DFT results

At the r2SCAN meta-GGA level, a neutral vacant oxygen site in Te₂O₅ in P2₁, #4 (oxygen-rich environment) shows an E_f of 1.07 eV.
At the r2SCAN+rVV10 level, a neutral vacant tellurium site in thulium telluride (Tm₁₃Te₂₀) in P2/m, #10 (tellurium-rich environment) shows an E_f of 1.00 eV.
According to r2SCAN meta-GGA, a neutral vacant platinum site in intermetallic NbPtAl in F4̄3m, #216 (platinum-rich environment) has an E_f of 5.12 eV.
At the r2SCAN meta-GGA level, a neutral vacant oxygen site in SrGeTeO₆ in P312, #149 (oxygen-rich environment) shows an E_f of 3.09 eV.
According to r2SCAN meta-GGA, a neutral vacant nitrogen site in Ta₁₇SbN₃₀ in Amm2, #38 (nitrogen-rich environment) has an E_f of 1.88 eV.
At the r2SCAN meta-GGA level, a neutral vacant oxygen site in calcium nickel oxide (Ca₂Ni₂O₅) in Pbam, #55 (oxygen-rich environment) shows an E_f of 0.92 eV.
According to r2SCAN meta-GGA, a neutral vacant nitrogen site in copper gallium nitride (CuGa₃₅N₃₆) in P3m1, #156 (nitrogen-rich environment) has an E_f of 1.23 eV.
At the r2SCAN meta-GGA level, a neutral vacant nitrogen site in zirconium tantalum nitride (ZrTa₂N) in P4/nmm, #129 (nitrogen-rich environment) shows an E_f of 3.81 eV.
According to r2SCAN meta-GGA, a neutral vacant cadmium site in cadmium aluminum lead arsenide (CdAl₃PbAs₅) in P1, #1 (cadmium-rich environment) has an E_f of 2.74 eV.
According to r2SCAN meta-GGA, a neutral vacant oxygen site in sodium niobium oxide (Na₇Nb₈O₂₄) in R3, #146 (oxygen-rich environment) has an E_f of -0.84 eV.
At the r2SCAN+U level, a neutral Mo vacancy in Y3MoO7 in C2221 (Mo-rich) shows an E_f of 6.56 eV.
At the r2SCAN meta-GGA level, a neutral vacant cobalt site in intermetallic Nb₁₀Co₂Pt₃ in Pmn2₁, #31 (cobalt-rich environment) shows an E_f of 2.18 eV.
At the r2SCAN+rVV10 level, a neutral vacant silver site in barium silver phosphide (BaAgP) in P6₃/mmc, #194 (silver-rich environment) shows an E_f of 0.26 eV.
According to r2SCAN meta-GGA, a neutral vacant nitrogen site in yttrium scandium nitride (YScN₂) in Pna2₁, #33 (nitrogen-rich environment) has an E_f of 3.83 eV.
According to r2SCAN meta-GGA, a neutral vacant selenium site in Ba₄As₂Se in I4̄2d, #122 (selenium-rich environment) has an E_f of 5.00 eV.
At the r2SCAN meta-GGA level, a neutral Al vacancy in AlBO3 in C2/c (Al-rich) shows an E_f of 11.40 eV.